First-principles data

| crystal | space group | method | result |
|---|---|---|---|
| CrZrSnO6 | P42nm | r2SCAN+U | average vibrational frequency of the chromium atoms 321 cm-1; average vibrational frequency of the zirconium atoms 199 cm-1; average vibrational frequency of the tin atoms 201 cm-1; average vibrational frequency of the oxygen atoms 438 cm-1 |
| orthorhombic F₅O₂Y₃ | Pnma | DFT (r2SCAN) | average vibrational frequency of the yttrium atoms 202 cm-1; average vibrational frequency of the oxygen atoms 442 cm-1; average vibrational frequency of the fluorine atoms 276 cm-1 |
| monoclinic CsLiSO₃·2H₂O | Cm | DFT (r2SCAN) | average vibrational frequency of the cesium atoms 55 cm-1; average vibrational frequency of the lithium atoms 421 cm-1; average vibrational frequency of the hydrogen atoms 1699 cm-1; average vibrational frequency of the sulfur atoms 501 cm-1; average vibrational frequency of the oxygen atoms 400 cm-1 |
| monoclinic F₇ScSn | P2₁/c | DFT (r2SCAN) | average vibrational frequency of the scandium atoms 281 cm-1; average vibrational frequency of the tin atoms 229 cm-1; average vibrational frequency of the fluorine atoms 310 cm-1 |
| tetragonal As₃RbZn₄ | P4/mmm | DFT (r2SCAN) | average vibrational frequency of the rubidium atoms 63 cm-1; average vibrational frequency of the zinc atoms 122 cm-1; average vibrational frequency of the arsenic atoms 143 cm-1 |
| tetragonal Ga₂Te₃ | I4₁md | r2SCAN+rVV10 | average vibrational frequency of the gallium atoms 162 cm-1; average vibrational frequency of the tellurium atoms 101 cm-1 |
| rhombohedral Ag₂Cl₆IrK | R-3 | r2SCAN+rVV10 | average vibrational frequency of the potassium atoms 111 cm-1; average vibrational frequency of the silver atoms 68 cm-1; average vibrational frequency of the iridium atoms 148 cm-1; average vibrational frequency of the chlorine atoms 191 cm-1 |
| hexagonal NaNbSe₂ | P6₃/mmc | DFT (r2SCAN) | average vibrational frequency of the sodium atoms 172 cm-1; average vibrational frequency of the niobium atoms 204 cm-1; average vibrational frequency of the selenium atoms 173 cm-1 |
| monoclinic Ag₂Ba₂CaS₄ | C2/m | r2SCAN+rVV10 | average vibrational frequency of the silver atoms 79 cm-1; average vibrational frequency of the barium atoms 89 cm-1; average vibrational frequency of the calcium atoms 172 cm-1; average vibrational frequency of the sulfur atoms 203 cm-1 |
| monoclinic AuO₄P | C2/c | DFT (r2SCAN) | average vibrational frequency of the gold atoms 154 cm-1; average vibrational frequency of the phosphorus atoms 623 cm-1; average vibrational frequency of the oxygen atoms 532 cm-1 |
| 3R-CrCuO₂ | - | r2SCAN+U | average vibrational frequency of the copper atoms 165 cm-1; average vibrational frequency of the chromium atoms 319 cm-1; average vibrational frequency of the oxygen atoms 513 cm-1 |
| orthorhombic Cu₂GeHgS₂Se₂ | Fmm2 | DFT (r2SCAN) | phonon band centre 163 cm-1; Debye characteristic temperature from the first moment of the phonon spectrum 312 K; max. phononic bandgap width 34 cm-1; phonon zero-point energy EZP 30.3 meV/atom; specific isochoric heat capacity cv at T = 298 K 0.300 J g⁻¹ K⁻¹ |
| elpasolite BiCs₂F₆Na | - | DFT (r2SCAN) | average vibrational frequency of the cesium atoms 61 cm-1; average vibrational frequency of the sodium atoms 198 cm-1; average vibrational frequency of the bismuth atoms 108 cm-1; average vibrational frequency of the fluorine atoms 191 cm-1 |
| YMgAg | P-62m | DFT (r2SCAN) | average vibrational frequency of the yttrium atoms 106 cm-1; average vibrational frequency of the magnesium atoms 207 cm-1; average vibrational frequency of the silver atoms 92 cm-1 |
| tetragonal BrCsF | I4/mmm | r2SCAN+rVV10 | average vibrational frequency of the cesium atoms 64 cm-1; average vibrational frequency of the bromine atoms 111 cm-1; average vibrational frequency of the fluorine atoms 171 cm-1 |
| monoclinic AgBaScSe₃ | P2₁/m | r2SCAN+rVV10 | average vibrational frequency of the silver atoms 91 cm-1; average vibrational frequency of the barium atoms 85 cm-1; average vibrational frequency of the scandium atoms 187 cm-1; average vibrational frequency of the selenium atoms 135 cm-1 |
| orthorhombic BaGeSe₂ | Pmc2₁ | r2SCAN+rVV10 | average vibrational frequency of the barium atoms 93 cm-1; average vibrational frequency of the germanium atoms 136 cm-1; average vibrational frequency of the selenium atoms 123 cm-1 |
| monoclinic BaP₂Si | C2/c | r2SCAN+rVV10 | average vibrational frequency of the barium atoms 79 cm-1; average vibrational frequency of the silicon atoms 344 cm-1; average vibrational frequency of the phosphorus atoms 263 cm-1 |
| monoclinic F₂La₂O₇Ta₂ | C2/m | DFT (r2SCAN) | average vibrational frequency of the lanthanum atoms 139 cm-1; average vibrational frequency of the tantalum atoms 190 cm-1; average vibrational frequency of the oxygen atoms 429 cm-1; average vibrational frequency of the fluorine atoms 244 cm-1 |
| tetragonal Ba₂Ge₂MgO₇ | P-42₁m | DFT (r2SCAN) | average vibrational frequency of the barium atoms 100 cm-1; average vibrational frequency of the magnesium atoms 352 cm-1; average vibrational frequency of the germanium atoms 294 cm-1; average vibrational frequency of the oxygen atoms 430 cm-1 |
| AgIn2SbTe2 | I-4m2 | r2SCAN+rVV10 | average vibrational frequency of the silver atoms 79 cm-1; average vibrational frequency of the indium atoms 113 cm-1; average vibrational frequency of the antimony atoms 123 cm-1; average vibrational frequency of the tellurium atoms 106 cm-1 |
| triclinic KO₈PrS₂ | P-1 | DFT (r2SCAN) | average vibrational frequency of the potassium atoms 135 cm-1; average vibrational frequency of the praseodymium atoms 128 cm-1; average vibrational frequency of the sulfur atoms 687 cm-1; average vibrational frequency of the oxygen atoms 509 cm-1 |
| hexagonal BFeTa | P-62m | DFT (r2SCAN) | average vibrational frequency of the tantalum atoms 161 cm-1; average vibrational frequency of the iron atoms 262 cm-1; average vibrational frequency of the boron atoms 536 cm-1 |
| corundum-type Mg₄Nb₂O₉ | - | DFT (r2SCAN) | average vibrational frequency of the magnesium atoms 318 cm-1; average vibrational frequency of the niobium atoms 257 cm-1; average vibrational frequency of the oxygen atoms 453 cm-1 |
| SrCaCu2F8 | I-4 | DFT (r2SCAN) | average vibrational frequency of the strontium atoms 149 cm-1; average vibrational frequency of the calcium atoms 223 cm-1; average vibrational frequency of the copper atoms 194 cm-1; average vibrational frequency of the fluorine atoms 274 cm-1 |
| monoclinic F₂GeOSn | C2/m | r2SCAN+rVV10 | average vibrational frequency of the tin atoms 121 cm-1; average vibrational frequency of the germanium atoms 189 cm-1; average vibrational frequency of the oxygen atoms 421 cm-1; average vibrational frequency of the fluorine atoms 224 cm-1 |
| tetragonal O₄PdS | P4₂/m | DFT (r2SCAN) | average vibrational frequency of the palladium atoms 186 cm-1; average vibrational frequency of the sulfur atoms 662 cm-1; average vibrational frequency of the oxygen atoms 541 cm-1 |
| La2MoO6 | P21/c | DFT (r2SCAN) | average vibrational frequency of the lanthanum atoms 122 cm-1; average vibrational frequency of the molybdenum atoms 259 cm-1; average vibrational frequency of the oxygen atoms 398 cm-1 |
| monoclinic C₁₀H₁₈MnN₂O₈ | P2₁/c | r2SCAN+rVV10 | average vibrational frequency of the nitrogen atoms 777 cm-1; average vibrational frequency of the hydrogen atoms 1664 cm-1; average vibrational frequency of the manganese atoms 181 cm-1; average vibrational frequency of the carbon atoms 840 cm-1; average vibrational frequency of the oxygen atoms 452 cm-1 |
| Ca2MgSe3 | Immm | DFT (r2SCAN) | average vibrational frequency of the calcium atoms 182 cm-1; average vibrational frequency of the magnesium atoms 164 cm-1; average vibrational frequency of the selenium atoms 128 cm-1 |
| hexagonal BrCGd₂ | P6₃/mmc | DFT (r2SCAN) | average vibrational frequency of the gadolinium atoms 115 cm-1; average vibrational frequency of the carbon atoms 375 cm-1; average vibrational frequency of the bromine atoms 111 cm-1 |
| C24H20BRb | I-42m | r2SCAN+rVV10 | average vibrational frequency of the rubidium atoms 85 cm-1; average vibrational frequency of the boron atoms 830 cm-1; average vibrational frequency of the carbon atoms 831 cm-1; average vibrational frequency of the hydrogen atoms 1650 cm-1 |